Calculated properties

- otherwise clean Si(001)-2×1, with one Ge atom in the nearest like top site that isn't bonded to the site, reaction SiH2* → SiH* + H* (decomposition of an adsorbed fragment; the group's H moves to a surface Si atom that is bonded to its site) bridging neighbouring atoms of two dimers in one row (Si and Si), 2.36 nm² cell: rev-vdW-DF2//r2SCAN+rVV10 (remark: not checked against measurements; the reference surface relaxed to a lower form) energy change of the reaction -0.01 eV, reaction energy to the product at the most stable site found -0.54 eV
- two-atom system of uncharged Cl and Ir in free space, head-on approach along the lowest potential curve found, at the stated c.m. energy: scalar-relativistic ωB97M-V (remark: not checked against measurements) distance of closest approach r_0 at E = 300 eV 0.833 Å, distance of closest approach r_0 at E = 1000 eV 0.599 Å, distance of closest approach r_0 at E = 3000 eV 0.423 Å
- Si32P4O74 supercell representing PSG with Si/P = 8, one H2 molecule, single-cell bottleneck in a ring containing 9 silicon, 1 phosphorus and 10 oxygen atoms, center-to-nearest-atom distance 2.13 Å in the pristine glass, closest approach 2.35 Å between H and O: rev-vdW-DF2 on r2SCAN+rVV10 geometries (remark: not checked against measurements; the glass is a bond-switching model) activation energy for permeation, from the gas phase to the top of the easiest path through the glass 0.33 eV, activation energy for diffusion, from the most stable site to the top of the easiest path through the glass 0.44 eV
- m-hafnium oxide, magnesium-vacancy pair (Mg(Hf)–V(O)), charge -2, on the O site with 4 Hf at 2.14 to 2.25 Å, atom: O with 2 Hf at 1.99 to 2.07 Å and 1 Mg at 2.02 Å, 2.0 Å from the defect: r2SCAN ΔSCF (remark: such values missed their lab check) O 1s core-level shift relative to the same site in the perfect crystal -0.93 eV, O 1s core-level binding energy shift relative to the average over O sites in the perfect crystal -1.17 eV, initial-state contribution to the O 1s core-level shift relative to the same site in the perfect crystal -0.99 eV, final-state term of the O 1s CLS (referenced to the equivalent site in the defect-free bulk) 0.06 eV
- Gd-doped monoclinic ZrO2 (P21/c) with Gd on 6.25% of cation sites and charge-compensating vacancies on 1.56% of O sites, σ = 0, single SQS configuration, Zr30Gd2O63: HSE06 mean strain-clamped static permittivity, electronic plus ionic 19.1, smallest eigenvalue of the static ε_r tensor at zero strain change 16.5, middle principal static relative permittivity at fixed strain 19.6, largest eigenvalue of the static dielectric tensor at fixed strain 21.3
- CH3C(O)CHCCH2* on Mo(321): detailed balance with unit sticking on RPBE//rev-vdW-DF2 (remark: the same calculation in rev-vdW-DF2 missed its lab check on binding energies) log10(k_d/s⁻¹) for desorption at 200 °C -10.7, log10(k_d/s⁻¹) for desorption at 300 °C -5.3, log10(k_d/s⁻¹) for desorption at 400 °C -1.6
- cubic lanthanum oxide (Ia-3), bismuth-for-lanthanum substitution (Bi(La)), Wyckoff 8a site, 6-fold coordinated by O, mean neighbour distance 2.45 Å: r2SCAN with HSE06 band edges (remark: spin-orbit coupling matters here, and is left out; r2SCAN misplaces the host's 4f levels; the host's gap may be too narrow) (2+/0) level relative to the valence band maximum 1.57 eV, (2+/0) level's depth below the conduction band minimum 3.35 eV, (0/2-) level relative to the valence band maximum 3.90 eV, (0/2-) level's depth below the conduction band minimum 1.02 eV
- Ni/Si-terminated NiSi(111): SiI3OC(CH3)(CHC(CH3)(O))* -> SiI2OC(CH3)(CHC(CH3)(O))* + I*: r2SCAN+rVV10//rev-vdW-DF2 (remark: not checked against measurements; a lower, chelated state may have been missed) ΔE_r (each adsorbed species calculated separately) -1.80 eV
- zirconium nitride (ZrN) (Fm-3m), copper diffusion via vacancies, substitutional on the Zr site, paired with V_Zr: RPBE on r2SCAN geometries (remark: not checked against measurements; activation energies built on it missed their lab check) activation energy for migration in three dimensions 2.90 eV, E_saddle,max (solute hops) − E_min (solute–vacancy pair) 2.90 eV
- Si(nPr)Cl3 adsorbed on bare Cu2O(111), coverage 0.81 per nm², reacted: split into SiC3H7Cl2 (on Cu and O) and Cl (on Cu), 1 Si-Cl bond opened: HSE06-D3//r2SCAN+rVV10 (remark: not checked against measurements; other products may be lower) reactive adsorption energy E_ads vs. gas-phase adsorbate (more negative = stronger binding) -3.03 eV
- (0001) surface of AlN, three quarters of its topmost aluminum atoms capped by NH2 and the remainder by NH3, after exchanging 3.0 NH2 per square nanometer for fluorine, surface unit cell of 1.00 nm²: r2SCAN+rVV10 (remark: the polar slab has an unscreened field) valence band edge of the top half of the slab, referenced to the vacuum level -5.38 eV, E_LUMO − E_vac for the upper half of the slab -1.10 eV
- amorphous 4:2:3 indium-gallium-zinc oxide, Ga atom (bonded to 4 O; 3.96 Å from the defect) at interstitial H (charge -1; as H on metal; nearest metals In at 1.9 Å, In at 2.1 Å, In at 3.0 Å, Zn at 3.3 Å and Ga at 3.6 Å): LAK on r2SCAN geometries (remark: such values missed their lab check; a learned potential made the glass; usually not the lowest form at this charge) ⁷¹Ga QCC (C_Q) -15.0 MHz